First-principles data

We ran WC on a (11-20)-oriented surface of AlZnPdBa (space group R3m) (thickness t = 4.4 Å) and found that its N(E) within ~0.2 eV of EF is 0.739 states/eV per atom.
When a (100)-oriented surface of W3Si4 (space group I4/mmm) (thickness t = 6.3 Å) is calculated with r²SCAN+SOC, the N(E) within ~0.2 eV of EF is 0.595 states/eV per atom.
We ran r2SCAN on a (110)-oriented surface of GaPdY2 (space group Fm-3m) (thickness t = 7.4 Å) and found that its N(E) within ~0.2 eV of EF is 0.701 states/eV per atom.
When a (10-10)-oriented surface of Al4PdIr2La (space group R-3m) (thickness t = 6.1 Å) is calculated with HSE06, the N(E) within ~0.2 eV of EF is 0.434 states/eV per atom.